keutschite (Cu₂AgAsS₄), conduction electrons; r2SCAN + spin-orbit coupling (remark: The undoped crystal's own electrons and holes change the coefficient by 10 μV/K or more up to 10¹⁸ per cm³ at 600 K and up to 10¹⁹ at 900 K, and the second set's often at heavier doping and lower temperature too. Those values hang on the gap, and on giving electrons and holes the same relaxation time. r2SCAN usually makes a gap too narrow. HSE06 gives these bands a gap of 1.21 eV); thermoelectric power (TEP) at room temperature with doping of 1e+18 per cubic centimetre -280 uV/K; thermoelectric power (TEP) at room temperature with doping of 1e+19 per cubic centimetre -161 uV/K; thermoelectric power (TEP) at room temperature with doping of 1e+20 per cubic centimetre -104 uV/K; thermoelectric power (TEP) at room temperature with doping of 1e+21 per cubic centimetre -41 uV/K
trigonal GaBaGeH in P3m1; DFT (r2SCAN); square of the largest thickness-shear coupling factor k 0.9 %; max. e31,f (clamped film) 0.50 C/m2; maximum thin-film energy harvesting figure of merit 1.5 GPa